Calculated properties

| Compound | Symmetry | Case | Theory | Remark | E_form [eV] |
|---|---|---|---|---|---|
| SnGaZn2Pd4 | P4/mmm | point defect v_Pd^0, 32-atom host supercell, chemical potentials taken from the elemental phases | PBEsol | - | 1.07 |
| La2Ca3 | R-3m | point defect Ca_i^0, in the calcium-rich limit, using a cell of 35 atoms | HSE06 | doubtful: it includes the strain energy of another functional's geometry | 2.35 |
| In3Sc4N7 | Immm | point defect v_Sc^0 (site 2 of 2), 28-atom host supercell, chemical potentials taken from the elemental phases | r2SCAN | - | 9.61 |
| Ag3Na2KP2 | R-3m | point defect H_i^0, 32-atom host supercell, chemical potentials taken from the elemental phases | PBEsol | - | 0.73 |
| BiAu5Mg | P4/mmm | point defect Au_i^0, 28-atom host supercell, chemical potentials taken from the elemental phases | LAK | doubtful: it includes the strain energy of another functional's geometry | 0.36 |
| Sr2IrAuIn4 | Amm2 | neutral Ir vacancy, 32-atom cell, from the pure elements | HSE06 | doubtful: it includes the strain energy of another functional's geometry | 1.06 |
| NiUBa2O6 | Fm-3m | point defect Li_i^0, 40-atom host supercell, chemical potentials taken from the elemental phases | MS0 | doubtful: it includes the strain energy of another functional's geometry | 0.30 |
| Zn6CdSe7 | R3m | point defect v_Zn^0 (site 3 of 6), 42-atom host supercell, chemical potentials taken from the elemental phases | r2SCAN | - | 3.63 |